DFT results

LuThPt₂ (P2₁/m) was studied in r²SCAN, where its volume equals 22.6 Å³/atom.
Within r²SCAN, OsN₂F₃ (C2/c) is found to have a density of 5.40 g/cm³ and a cohesive energy of 4.47 eV/atom.
Within a learned potential, Reuss's bound at 300 K, on a structure that the potential relaxed and DFT didn't, Sc₄Ru₇SiAs₅ (I4mm) is found to have a Reuss bulk modulus at 300 K by a learned potential of 180 GPa.
ZrI₂Cl₂ (P2/m) was studied in GGA-PBE, where its density equals 3.28 g/cm³, its energy above competing phases equals 91 meV/atom and its cohesive energy equals 3.65 eV/atom.
W2Ni3Os3 (Pmn21) was studied in GGA-PBE, where its density equals 17.24 g/cm³, its energy above competing phases equals 16 meV/atom, its cohesive energy equals 7.11 eV/atom and its states at Fermi level equals 0.66 per eV per atom.
Li2CdHfS4 (Pmn21) was studied in HSE, where its calculated least direct gap equals 3.94 eV, its density equals 3.88 g/cm³ and its energy above competing phases equals 101 meV/atom.
Cs₂LiAuS₂ (Cccm) was studied in r²SCAN+rVV10, where its volume equals 29.4 Å³/atom.
LuOF (I41md) was studied in r²SCAN, where its volume equals 16.4 Å³/atom.
Within GGA-PBE, Nb₄IrB₄ (C2/m) (ISPIN = 1) is found to have a volume of 11.9 Å³/atom.
Within r²SCAN+U, Ca₄CoO₅ (R3̄m) is found to have a volume of 12.8 Å³/atom.
Within r²SCAN, BaMn2N2 (I-4m2) is found to have a volume of 15.3 Å³/atom.
Cs2TlScF6 (I4/m) was studied in DD-RSH-CAM with spin-orbit coupling, where its calculated band gap equals 8.15 eV.